{"compound": "Si", "space_group": "No. 227", "system": "interstitial Cr at the perfect screw dislocation, Burgers vector 1/2⟨110⟩, line along ⟨110⟩, core structure: glide set, reconstructed with a double period, one defect per 15.4 Å of line", "method": "HSE06 on r2SCAN geometries", "remark": "the same calculation in r2SCAN missed its lab check; the clean core has a lower form, which was corrected for", "binding energy to the dislocation (positive if they attract, Fermi level 0.22 eV above the valence band) [eV]": 0.78, "binding energy to the dislocation (positive if they attract, Fermi level 0.95 eV above the valence band) [eV]": 1.02}
{"compound": "As1 Ga1", "space_group": "No. 216", "system": "interstitial Cu at the As core of the Lomer edge dislocation, Burgers vector 1/2⟨110⟩, line along ⟨110⟩, glide plane (001), core structure: 5/7 ring, one defect per 16.0 Å of line", "method": "dielectric-dependent r2SCAN hybrid on r2SCAN geometries", "remark": "the same calculation in r2SCAN missed its lab check in Si; includes the potential of a charged line, which depends on the cell; the crystal between the cell's cores is strongly sheared", "binding energy to the dislocation (positive if they attract, Fermi level 47% of the way up the gap, charge -1 at the core and +1 in the bulk) [eV]": 0.36}
{"compound": "Mo", "space_group": "No. 229", "system": "Mn on Mo's site at the 1/2⟨111⟩ edge dislocation, Burgers vector b = 1/2⟨111⟩, ξ = ⟨112⟩, glide on (110), linear defect density of 1 per 7.7 Å", "method": "PBEsol", "remark": "the same calculation in r2SCAN missed its lab check in other metals", "binding energy to the dislocation (positive if they attract) [eV]": 1.07}
{"compound": "GaN", "space_group": "P63mc", "system": "P on N's site at the threading screw (c-type) dislocation, Burgers vector [0001], line along [0001], lowest core structure found, one defect per 10.4 Å of line", "method": "HSE06 on r2SCAN geometries", "remark": "the same calculation in r2SCAN missed its lab check in Si; the core shifts or is rebuilt, so it depends on the defects' spacing", "binding energy to the dislocation (positive if they attract, Fermi level at mid-gap, charge +2 at the core and 0 in the bulk) [eV]": 3.52, "binding energy to the dislocation (positive if they attract, charge +1) [eV]": 4.84, "binding energy to the dislocation (positive if they attract, charge 0) [eV]": 3.11}